DFT results

LaMg$_2$Al [#63]
functional: r²SCAN
colour CIELAB (L*): 84
colour CIELAB (a*): 0.00
colour CIELAB (b*): -1
colour CIELAB (C*): 1

Ag$_3$Al$_4$ [#166]
functional: r²SCAN
colour CIELAB (L*): 91
colour CIELAB (a*): 0.00
colour CIELAB (b*): -1
colour CIELAB (C*): 1

NbV$_2$Ir [#131]
functional: r²SCAN
colour CIELAB (L*): 85
colour CIELAB (a*): -1
colour CIELAB (b*): 3
colour CIELAB (C*): 3

LaAgZnAl$_2$ [#119]
functional: r²SCAN
colour CIELAB (L*): 78
colour CIELAB (a*): -1
colour CIELAB (b*): -2
colour CIELAB (C*): 2

WCo$_5$ [#189]
functional: r²SCAN
colour CIELAB (L*): 82
colour CIELAB (a*): -1
colour CIELAB (b*): 1
colour CIELAB (C*): 1

ZrVZn4 [F-43m]
functional: r²SCAN
colour CIELAB (L*): 81
colour CIELAB (a*): 1
colour CIELAB (b*): 1
colour CIELAB (C*): 1

BaMgGa$_2$Si [#44]
functional: r²SCAN
colour CIELAB (L*): 77
colour CIELAB (a*): 1
colour CIELAB (b*): -6
colour CIELAB (C*): 6

InF [#129]
functional: r2SCAN+rVV10
colour CIELAB (L*): 72
colour CIELAB (a*): -8
colour CIELAB (b*): -2
colour CIELAB (C*): 8

PdSbTe [#14]
functional: r2SCAN+rVV10
colour CIELAB (L*): 80
colour CIELAB (a*): -1
colour CIELAB (b*): 0.00
colour CIELAB (C*): 1

PdPt$_9$Sb$_2$ [#123]
functional: r²SCAN
colour CIELAB (L*): 82
colour CIELAB (a*): 1
colour CIELAB (b*): -1
colour CIELAB (C*): 1

Mg$_3$Ni$_8$Sn [#160]
functional: r²SCAN
colour CIELAB (L*): 84
colour CIELAB (a*): -3
colour CIELAB (b*): 12
colour CIELAB (C*): 13

Ca$_2$RhCuSn$_4$ [#38]
functional: r²SCAN
colour CIELAB (L*): 76
colour CIELAB (a*): 0.00
colour CIELAB (b*): 0.00
colour CIELAB (C*): 0.00

Mg$_2$Pd$_4$BiSb [#166]
functional: r²SCAN
colour CIELAB (L*): 76
colour CIELAB (a*): 1
colour CIELAB (b*): -2
colour CIELAB (C*): 3

UNi$_2$B$_2$C [#139]
functional: r²SCAN
colour CIELAB (L*): 78
colour CIELAB (a*): -1
colour CIELAB (b*): 3
colour CIELAB (C*): 3

W$_3$Mn [#223]
functional: r²SCAN
colour CIELAB (L*): 83
colour CIELAB (a*): 1
colour CIELAB (b*): 4
colour CIELAB (C*): 4

Mg$_4$CuIn [#15]
functional: r²SCAN
colour CIELAB (L*): 92
colour CIELAB (a*): 0.00
colour CIELAB (b*): -1
colour CIELAB (C*): 1